Compound	System	Method	Remark	Thermodynamic threshold (T = 0 K) [eV]
the gas-phase dissociative ionization e⁻ + SnMe(SiH3) → Sn(SiH3) + CH3⁺ + 2 e⁻	-	r2SCAN-D4//ωB97X-D3(BJ)	not checked against measurements	12.22
gas-phase dissociative ionization e⁻ + AcOtBu → tBu⁺ + OAc + 2 e⁻	parent molecule: tert-butyl acetate	ωB97M-V//ωB97X-D3(BJ)	-	10.41
gas-phase dissociative electron attachment e⁻ + SnMeI3 → SnMeI2⁻ + I	-	B2GP-PLYP-D3(BJ)//ωB97X-D3(BJ)	not checked against measurements	-0.63
gas-phase dissociative electron attachment e⁻ + InH2(hmds) → InH2 + hmds⁻	hmds: bis(trimethylsilyl)amido	r2SCAN-D4//ωB97X-D3(BJ)	not checked against measurements	0.80
gas-phase dissociative ionization e⁻ + TaMe2 → TaMe + CH3⁺ + 2 e⁻	-	PBE0-D3(BJ)//ωB97X-D3(BJ)	not checked against measurements	13.13
gas-phase dissociative electron attachment e⁻ + VO(OMe)2 → V(OMe)2⁻ + O	-	PBE0-D3(BJ)//ωB97X-D3(BJ)	not checked against measurements	5.52
the gas-phase dissociative electron attachment e⁻ + CHFCl2 → CHFCl⁻ + Cl	-	CCSD(T)//ωB97X-D3(BJ)	not checked against measurements	2.26
the gas-phase dissociative electron attachment e⁻ + WOF → WF⁻ + O	-	PBE0-D3(BJ)//ωB97X-D3(BJ)	not checked against measurements	6.50
gas-phase ion-pair process e⁻ + SiF(SH) → SiF⁺ + SH⁻ + e⁻	-	CCSD(T)//ωB97X-D3(BJ)	not checked against measurements	8.83
gas-phase electron-impact dissociative ionization e + SiH₂ClBr → SiH₂Br⁺ + Cl + 2e	-	B2GP-PLYP-D3(BJ)//ωB97X-D3(BJ)	not checked against measurements	12.32
the gas-phase dissociative electron attachment e⁻ + AlMe2(OH2) → AlMe2⁻ + H2O	-	B2GP-PLYP-D3(BJ)//ωB97X-D3(BJ)	not checked against measurements	-0.32
gas-phase dissociative ionization e⁻ + SiI(OMe)3 → Si(OMe)3 + I⁺ + 2 e⁻	-	B2GP-PLYP-D3(BJ)//ωB97X-D3(BJ)	not checked against measurements	13.87
the gas-phase dissociative electron attachment e⁻ + In(SH)3 → In(SH)2⁻ + SH	-	r2SCAN-D4//ωB97X-D3(BJ)	not checked against measurements	0.41
gas-phase electron-impact dissociative ionization e + YCl₃(CO) → YCl₂(CO)⁺ + Cl + 2e	-	CCSD(T)//ωB97X-D3(BJ)	not checked against measurements	11.64
F⁻ + WF₂(OH)⁺ ion-pair channel of gas-phase WF₃(OH) under electron impact	-	ωB97M-V//ωB97X-D3(BJ)	not checked against measurements; a ground state's spin is unsure; spin-contaminated	9.81
dissociative (e,2e) reaction of gas-phase SnHCl₃ leading to neutral SnCl₃ and the H⁺ ion	-	CCSD(T)//ωB97X-D3(BJ)	not checked against measurements	16.59
gas-phase dipolar dissociation e⁻ + AlCl(AsH₃) → AlCl⁻ + AsH₃⁺ + e⁻	-	r2SCAN-D4//ωB97X-D3(BJ)	not checked against measurements	9.49
gas-phase dissociative ionization e⁻ + Mo(NtBu)(OH)2 → Mo(OH)2⁺ + NtBu + 2 e⁻	-	ωB97M-V//ωB97X-D3(BJ)	not checked against measurements; a ground state's spin is unsure	11.80
gas-phase dissociative electron attachment e⁻ + SiCl3(Me-amd) → SiCl3⁻ + Me-amd	Me-amd: N,N'-dimethylacetamidinato	ωB97M-V//ωB97X-D3(BJ)	not checked against measurements	1.38
gas-phase dissociative electron attachment e⁻ + SiCl2(OiPr) → SiCl(OiPr)⁻ + Cl	-	B2GP-PLYP-D3(BJ)//ωB97X-D3(BJ)	not checked against measurements	2.30
gas-phase dissociative ionization e⁻ + SnMeEt → SnEt + CH3⁺ + 2 e⁻	-	PBE0-D3(BJ)//ωB97X-D3(BJ)	not checked against measurements	12.30
reaction CF₃CN(g) + e⁻ → CF₂CN(g) + F⁻(g)	parent molecule: trifluoroacetonitrile	ωB97M-V//ωB97X-D3(BJ)	not checked against measurements	1.68
dissociative (e,2e) reaction of gas-phase AlFI leading to neutral AlF and the I⁺ ion	-	PBE0-D3(BJ)//ωB97X-D3(BJ)	not checked against measurements	12.00
the gas-phase ion-pair formation e⁻ + SnCl(NMe2) → SnCl⁺ + NMe2⁻ + e⁻	-	ωB97M-V//ωB97X-D3(BJ)	not checked against measurements	9.41